r2SCAN with HSE06 band edges run on monoclinic lithium orthoniobate (P2/c), substitutional Cl on the O site (ClO), 4g site at (0.26, 0.14, 0.02), under growth conditions most favorable to the defect (remark: further charges may be stable) finished: formation energy with Fermi level at valence band top (charge +1) = -2.13 eV
r2SCAN with HSE06 band edges run on Ba2MgGe2O7 (P-421m), Ni on Mg's site, in the growth that favours it most finished: formation energy with Fermi level at valence band top (charge 0) = 0.48 eV
r2SCAN+rVV10 with HSE06 band edges run on In3AlSb4 (P-43m), Mn on In's site, in the growth that favours it most (remark: further charges may be stable) finished: formation energy with Fermi level at valence band top (charge -1) = 1.16 eV
r2SCAN with HSE06 band edges run on trigonal ordered Ba₀.₅Ca₀.₅CO₃ (P321), Ba antisite on the Ca site (BaCa), at the defect's most favorable μ limit (remark: further charges may be stable) finished: formation energy with Fermi level at valence band top (charge 0) = 0.43 eV
r2SCAN with HSE06 band edges run on triclinic Mg₄TiN₄ (P-1), substitutional O on the N site (ON), 2i site, fractional coordinates 0.34, 0.32, 0.53, growth regime where this defect forms most readily (remark: further charges may be stable) finished: formation energy with Fermi level at valence band top (charge 0) = 0.95 eV
r2SCAN with HSE06 band edges run on YScO2Se (P21/m), Mn on Sc's site, in the growth that favours it most finished: formation energy with Fermi level at valence band top (charge +1) = 1.35 eV, formation energy with Fermi level at valence band top (charge 0) = 1.41 eV
r2SCAN with HSE06 band edges run on spinel zinc indate (Fd-3m), substitutional Cl on the O site (ClO), at the defect's most favorable μ limit (remark: further charges may be stable) finished: formation energy with Fermi level at valence band top (charge 0) = 0.92 eV
r2SCAN with HSE06 band edges run on orthorhombic Sr₂ScGaO₅, substitutional Mg on the Ga site (MgGa), at the defect's most favorable μ limit finished: formation energy with Fermi level at valence band top (charge 0) = 1.25 eV
r2SCAN with HSE06 band edges run on orthorhombic tungsten trioxide (Pbcm), W monovacancy (VW), at the defect's most favorable μ limit (remark: The perfect crystal gains by a distortion that a defect or a carrier set off in the larger supercell, so it is probably unstable at 0 K, and these numbers are for the undistorted form) finished: formation energy with Fermi level at valence band top (charge +2) = 4.63 eV, formation energy with Fermi level at valence band top (charge +1) = 6.28 eV, formation energy with Fermi level at valence band top (charge -1) = 9.24 eV, formation energy with Fermi level at valence band top (charge -2) = 10.79 eV
r2SCAN with HSE06 band edges run on zircon-type scandium arsenate (I4₁/amd), Sc antisite on the As site (ScAs), at the defect's most favorable μ limit finished: formation energy with Fermi level at valence band top (charge +3) = 0.17 eV
r2SCAN with HSE06 band edges run on monoclinic bismuth titanate, substitutional vanadium on the Ti site, Wyckoff 2a (0.58, 0.25, 0.36), at the chemical potential limit that most favors the defect finished: formation energy with Fermi level at valence band top (charge 0) = 0.38 eV
r2SCAN with HSE06 band edges run on Gd2S3-type Y2O3 (Pnma), Hf on Y's site, site 4c at 0.26 0.25 0.95, in the growth that favours it most (remark: further charges may be stable) finished: formation energy with Fermi level at valence band top (charge +1) = -3.60 eV, formation energy with Fermi level at valence band top (charge 0) = 0.65 eV
r2SCAN with HSE06 band edges run on wolframite-type ScTaO4 (P2/c), Mg on Sc's site, in the growth that favours it most (remark: further charges may be stable) finished: formation energy with Fermi level at valence band top (charge +3) = -0.17 eV
r2SCAN with HSE06 band edges run on orthorhombic CaGe₂O₅ (Pbam), Ge self-interstitial (Geᵢ), at the defect's most favorable μ limit (remark: further charges may be stable) finished: formation energy with Fermi level at valence band top (charge +2) = -1.61 eV
r2SCAN with HSE06 band edges run on tetragonal SrMg₃TiN₄ (I4₁/a), Sr antisite on the Mg site (SrMg), Wyckoff site 16f, x = 0.02, y = 0.41, z = 0.06, optimal growth conditions for forming this defect finished: formation energy with Fermi level at valence band top (charge +1) = 0.77 eV
r2SCAN+rVV10 with HSE06 band edges run on cubic Ba₄O₃ (P-43m), substitutional Cl on the O site (ClO), at the defect's most favorable μ limit finished: formation energy with Fermi level at valence band top (charge +1) = 0.54 eV, formation energy with Fermi level at valence band top (charge 0) = 0.44 eV, formation energy with Fermi level at valence band top (charge -1) = 0.74 eV, formation energy with Fermi level at valence band top (charge -2) = 1.35 eV
r2SCAN+rVV10 with HSE06 band edges run on rhombohedral tin sesquioxide (R-3), substitutional S on the O site (SO), at the defect's most favorable μ limit finished: formation energy with Fermi level at valence band top (charge +1) = 0.26 eV
r2SCAN with HSE06 band edges run on orthorhombic RbHfF₅ (Cmce), substitutional Sc on the Hf site (ScHf), at the defect's most favorable μ limit finished: formation energy with Fermi level at valence band top (charge 0) = 1.85 eV, formation energy with Fermi level at valence band top (charge -1) = 3.64 eV
r2SCAN with HSE06 band edges run on orthorhombic ordered Sn₀.₅Ge₀.₅O₂ (Cmmm), substitutional Sb on the Sn site (SbSn), at the defect's most favorable μ limit (remark: further charges may be stable) finished: formation energy with Fermi level at valence band top (charge 0) = 0.32 eV
r2SCAN+rVV10 with HSE06 band edges run on antifluorite potassium telluride, Cu interstitial defect (Cuᵢ), at the defect's most favorable μ limit finished: formation energy with Fermi level at valence band top (charge +3) = 0.93 eV
r2SCAN+rVV10 with HSE06 band edges run on hexagonal antiperovskite Ba3SbN (P63/mmc), Sb on N's site, in the growth that favours it most finished: formation energy with Fermi level at valence band top (charge +1) = 2.63 eV, formation energy with Fermi level at valence band top (charge 0) = 3.23 eV
r2SCAN with HSE06 band edges run on cubic Hf₃GeO₈ (P-43m), substitutional N on the O site (NO), 4e site at (0.2, 0.2, 0.2), most favorable growth conditions for the defect finished: formation energy with Fermi level at valence band top (charge +2) = 0.20 eV
r2SCAN with HSE06 band edges run on Ba3SrO4 (Cmmm), F on O's site, site 4i at 0 0.26 0, in the growth that favours it most (remark: further charges may be stable) finished: formation energy with Fermi level at valence band top (charge 0) = 0.33 eV
r2SCAN with HSE06 band edges run on orthorhombic Ca₂HfO₄ (Pbam), Ca antisite on the Hf site (CaHf), at the defect's most favorable μ limit (remark: further charges may be stable) finished: formation energy with Fermi level at valence band top (charge -1) = 3.65 eV, formation energy with Fermi level at valence band top (charge -2) = 5.30 eV
r2SCAN with HSE06 band edges run on BaZn2(PO4)2 (P21/c), O vacancy, site 4e at 0.44 0.65 0.62, in the growth that favours it most (remark: further charges may be stable) finished: formation energy with Fermi level at valence band top (charge +2) = -3.52 eV
r2SCAN with HSE06 band edges run on La3BO3N2 (Pnma), S on N's site, site 4c at 0.23 0.25 0.53, in the growth that favours it most (remark: further charges may be stable) finished: formation energy with Fermi level at valence band top (charge +1) = 0.55 eV
r2SCAN with HSE06 band edges run on Y3CuO6 (P-1), Hf on Y's site, site 1a at 0 0 0, in equilibrium with the phases into which the crystal would decompose (remark: further charges may be stable) finished: formation energy with Fermi level at valence band top (charge +1) = -1.06 eV
r2SCAN+rVV10 with HSE06 band edges run on tetragonal Ba₂OTe (P4/nmm), Te self-interstitial (Teᵢ), at the defect's most favorable μ limit (remark: further charges may be stable) finished: formation energy with Fermi level at valence band top (charge +2) = 1.23 eV, formation energy with Fermi level at valence band top (charge +1) = 1.69 eV
r2SCAN with HSE06 band edges run on cubic silicon nitride, Si antisite on the N site (SiN), at the defect's most favorable μ limit finished: formation energy with Fermi level at valence band top (charge +3) = 0.52 eV
r2SCAN with HSE06 band edges run on monoclinic Ba₃NF₃ (P2₁/m), substitutional Eu on the Ba site (EuBa), Wyckoff position 2e at (0.08, 0.25, 0.37), chemical potentials fixed by the host's decomposition products finished: formation energy with Fermi level at valence band top (charge +2) = -0.79 eV, formation energy with Fermi level at valence band top (charge +1) = -0.52 eV, formation energy with Fermi level at valence band top (charge 0) = 0.74 eV, formation energy with Fermi level at valence band top (charge -1) = 3.35 eV
r2SCAN with HSE06 band edges run on tetragonal Li₄UO₅ (I4/m), substitutional Co on the U site (CoU), at the defect's most favorable μ limit finished: formation energy with Fermi level at valence band top (charge +1) = 2.20 eV, formation energy with Fermi level at valence band top (charge 0) = 3.29 eV, formation energy with Fermi level at valence band top (charge -1) = 4.38 eV, formation energy with Fermi level at valence band top (charge -2) = 6.29 eV, formation energy with Fermi level at valence band top (charge -3) = 9.24 eV
r2SCAN with HSE06 band edges run on BaCa2Si3O9 (P-1), La on Ba's site, in the growth that favours it most (remark: further charges may be stable) finished: formation energy with Fermi level at valence band top (charge +1) = -3.44 eV